{"compound": "YHfZr2N4", "space_group": "Cmmm", "method": "DFT-r2SCAN", "density [g/cm³]": 8.43, "energy above competing phases [meV/atom]": 25, "cohesive energy [eV/atom]": 7.07, "states at Fermi level [per eV per atom]": 0.27}
{"compound": "LaMnNi4", "space_group": "P-6m2", "method": "DFT-r2SCAN", "density [g/cm³]": 8.06, "energy above competing phases [meV/atom]": 47, "cohesive energy [eV/atom]": 4.52, "states at Fermi level [per eV per atom]": 0.75}